Formula & Space group & Theory & Band centre from the Fermi level (filled shells, As 4s) [eV] & Electrons per atom (filled shells, As 4p) & Band centre from the Fermi level (filled shells, As 4p) [eV] \\
\hline
filled skutterudite LaRu4As12 & Im-3 & r²SCAN & -10.73 & 3.3 & -3.20 \\